formula & case & method & remark & quadrupole coupling C_Q of ¹⁷O [MHz] & field-gradient asymmetry η \\
\hline
amorphous InGaZnO4 cooled from the melt at 3 K/ps & O atom (bonded to 1 In, 1 Ga and 2 Zn at 1.85 to 2.42 Å), quenched structure 3, no defects & r²SCAN & such values missed their lab check; a learned potential made the glass; the sign means little, as η is near 1 & -2.49 & 0.91 \\